Calculated properties

| Crystal | System | Method | Remark | Result |
|---|---|---|---|---|
| crystalline germanium (Fd-3m) with 3.4×10²⁰ cm⁻³ of titanium impurities occupying 0.781% of the lattice sites | periodic neutral impurities, r2SCAN lattice of the undoped host, spin-orbit coupling neglected, conduction band minimum taken at the L point | HSE06 on r2SCAN geometries | not checked against measurements | cell volume times rms matrix element of the dopant potential between conduction states separated by 0.96 Å⁻¹ and lying 0.02 eV from the band edge 90 eV Å³ |
| R3m-structured InGaZnO$_4$ with 7.7×10²⁰ Se atoms per cubic centimeter in place of 1.56% of its O atoms | Ga and Zn each in their own layers, supercell of neutral dopants, 3m dopant site with 1 Ga and 3 Zn nearest neighbors, lattice constants from undoped r2SCAN, SOC not included | LAK on r2SCAN geometries | not checked against measurements; another form is close in energy, and other methods may prefer it | cell volume times rms matrix element of the dopant potential between conduction states separated by 0.60 Å⁻¹ and lying 1.09 eV from the band edge 13 eV Å³ |
| GaN (P63mc) with As on 6.25% of the N sites (2.7×10²¹ cm⁻³) | periodic array of neutral dopants, at the undoped r2SCAN lattice, no spin-orbit coupling | TASK on r2SCAN geometries | not checked against measurements | cell volume times rms matrix element of the dopant potential between conduction states separated by 0.61 Å⁻¹ and lying 1.21 eV from the band edge 66 eV Å³ |
| InSb (F-43m) at a substitutional B doping level of 4.5×10²⁰ cm⁻³ (In-site dopant fraction x = 3.12%) | periodically repeated neutral impurity, at the pure host's r2SCAN+rVV10 lattice constants, SOC not included | TASK on r2SCAN geometries | not checked against measurements | cell volume times rms matrix element of the dopant potential between conduction states separated by 0.83 Å⁻¹ and lying 0.74 eV from the band edge 250 eV Å³ |